First-principles data

orthorhombic zirconium diiodide (Pmn2_1) by HSE06 with spin–orbit coupling => c-axis electrical conductivity per relaxation time σ/τ of the undoped material at 300 K 8.2e-06 ×10¹⁸ per Ω m s
perovskite CaZrS3 (Pnma) by HSE06 with spin–orbit coupling => undoped electrical conductivity over relaxation time at 900 K 3.1e-05 ×10¹⁸ per Ω m s
monoclinic La2AuP2O (C2/m) by HSE06 with spin–orbit coupling => undoped electrical conductivity normalised by relaxation time τ (second principal axis, 300 K) 0.086 ×10¹⁸ per Ω m s
orthorhombic Ca3GaAs3 (Pnma) by r2SCAN with spin–orbit coupling (remark: The undoped crystal's own electrons and holes change the coefficient by 10 μV/K or more up to 10¹⁹ per cm³ at 900 K, and the second set's often at heavier doping and lower temperature too. Those values hang on the gap, and on giving electrons and holes the same relaxation time. r2SCAN usually makes a gap too narrow. HSE06 gives these bands a gap of 0.95 eV) => intrinsic a-axis conductivity normalised by the relaxation time τ at 300 K 1.6e-06 ×10¹⁸ per Ω m s, b-axis electrical conductivity per relaxation time σ/τ of the undoped material at 300 K 6.8e-06 ×10¹⁸ per Ω m s, c-axis electrical conductivity per relaxation time σ/τ of the undoped material at 300 K 1.2e-06 ×10¹⁸ per Ω m s
tetragonal CaCuN (P4_2/mmc) by HSE06 with spin–orbit coupling => undoped electrical conductivity over relaxation time at 900 K 0.0064 ×10¹⁸ per Ω m s
full-Heusler Ru2TiGe by HSE06 with spin–orbit coupling => undoped electrical conductivity over relaxation time at 600 K 0.011 ×10¹⁸ per Ω m s, undoped electrical conductivity over relaxation time at 900 K 0.23 ×10¹⁸ per Ω m s
half-Heusler VRuSb by HSE06 with spin–orbit coupling => undoped electrical conductivity over relaxation time at 600 K 0.00090 ×10¹⁸ per Ω m s, undoped electrical conductivity over relaxation time at 900 K 0.050 ×10¹⁸ per Ω m s
monoclinic GeNb2O6 (C2/c) by r2SCAN with spin–orbit coupling => undoped electrical conductivity over relaxation time at 900 K 2.6e-05 ×10¹⁸ per Ω m s
orthorhombic thallium lead iodide (Cmcm) by HSE06 with spin–orbit coupling => undoped electrical conductivity over relaxation time at 900 K 2.7e-05 ×10¹⁸ per Ω m s
triclinic AsTeSe2 (P1) by HSE06 with spin–orbit coupling => σ/τ (undoped, best-conducting axis, 600 K) 1.9e-05 ×10¹⁸ per Ω m s, undoped electrical conductivity normalised by relaxation time τ (second principal axis, 600 K) 1.2e-05 ×10¹⁸ per Ω m s, σ/τ (no doping, third principal direction, T = 600 K) 5.3e-06 ×10¹⁸ per Ω m s
rhombohedral copper indium sulfide (R3m) by HSE06 with spin–orbit coupling => undoped electrical conductivity over relaxation time at 300 K 0.79 ×10¹⁸ per Ω m s, undoped electrical conductivity over relaxation time at 600 K 2.3 ×10¹⁸ per Ω m s, undoped electrical conductivity over relaxation time at 900 K 4.3 ×10¹⁸ per Ω m s
orthorhombic Ba2BiInS5 (Cmc2_1) by HSE06 with spin–orbit coupling => undoped electrical conductivity over relaxation time at 900 K 2.6e-05 ×10¹⁸ per Ω m s